{"compound": "a-ZnO–Ga2O3–SnO2 (76.7 mol% ZnO, 11.1 mol% Ga2O3, 12.2 mol% SnO2)", "method": "r2SCAN+rVV10", "remark": "a learned potential made the glass", "mass density (ρ) [g cm⁻³]": 5.746, "E [GPa]": 103.016, "average cation coordination number": 4.504, "avg. bond length [angstrom]": 1.984, "formation energy per atom [eV/atom]": -1.688}
{"compound": "amorphous Ta76Ni12Si12 alloy", "method": "r2SCAN", "remark": "a learned potential made the glass", "mass density (ρ) [g cm⁻³]": 14.537, "mean number of nearest neighbours": 12.383, "avg. bond length [angstrom]": 2.894, "formation energy per atom [eV/atom]": -0.073}
{"compound": "a-HfO2–Ta2O5 (69.3 mol% HfO2, 30.7 mol% Ta2O5)", "method": "r2SCAN+rVV10", "remark": "a learned potential made the glass", "mass density (ρ) [g cm⁻³]": 8.671, "E [GPa]": 123.554, "average cation coordination number": 6.150, "avg. bond length [angstrom]": 2.054, "formation energy per atom [eV/atom]": -3.380}
{"compound": "amorphous Ti59Zn41 alloy", "method": "r2SCAN", "remark": "a learned potential made the glass", "mass density (ρ) [g cm⁻³]": 5.741, "mean number of nearest neighbours": 12.157, "avg. bond length [angstrom]": 2.818, "formation energy per atom [eV/atom]": -0.048}
{"compound": "a-Se52As42Sb6", "method": "r2SCAN+rVV10", "remark": "a learned potential made the glass", "mass density (ρ) [g cm⁻³]": 4.55}
{"compound": "a-Se31Te30Sb28Ge11", "method": "r2SCAN+rVV10", "remark": "a learned potential made the glass", "mass density (ρ) [g cm⁻³]": 5.304, "E [GPa]": 18.565, "mean number of nearest neighbours": 2.567, "avg. bond length [angstrom]": 2.675, "formation energy per atom [eV/atom]": -0.094}
{"compound": "a-Al0.41Si0.41Ta0.18O0.98N0.6", "method": "a learned potential", "mass density (ρ) [g cm⁻³]": 4.063, "number density [atoms/nm³]": 79.730, "average cation coordination number": 4.345}
{"compound": "amorphous Zn53Hf17Sn16In14 oxide", "method": "r2SCAN+rVV10", "remark": "a learned potential made the glass", "mass density (ρ) [g cm⁻³]": 6.956, "E [GPa]": 121.974, "average cation coordination number": 5.158, "avg. bond length [angstrom]": 2.062, "formation energy per atom [eV/atom]": -2.102}
{"compound": "a-La2O3–MgO–HfO2 (50.4 mol% La2O3, 34.6 mol% MgO, 15 mol% HfO2)", "method": "r2SCAN+rVV10", "remark": "a learned potential made the glass", "mass density (ρ) [g cm⁻³]": 6.15}
{"compound": "amorphous Ta84Ba16 oxide", "method": "r2SCAN+rVV10", "remark": "a learned potential made the glass", "mass density (ρ) [g cm⁻³]": 7.11}
{"compound": "amorphous Fe64Ni18B10P8", "method": "r2SCAN", "remark": "a learned potential made the glass", "mass density (ρ) [g cm⁻³]": 7.48}
{"compound": "a-Ni48B29P23", "method": "r2SCAN", "remark": "a learned potential made the glass", "mass density (ρ) [g cm⁻³]": 6.06}